Task: estimate the HISS result for the (100) surface of Mg<sub>2</sub>ZrRh intermetallic [I4/mmm, #139] (t<sub>film</sub> = 8.6 Å).
Answer: theoretical bandgap 0.0 eV

Q: What does HSE12s give for the (11-20) surface of lanthanum zinc silicide LaZnSi [P6<sub>3</sub>/mmc, #194] (t<sub>film</sub> = 4.2 Å)?
A: The theoretical bandgap is 0.0 eV.